GGA-PBE predicts that rhombohedral HgSn3S4 (space group R-3m) has a density of 5.908 g/cc, an average nearest-neighbor distance of 2.876 Å, a lattice parameter a of 4.108 Å and an average of the 6 shortest interatomic distances from the Hg site of 2.850 Å.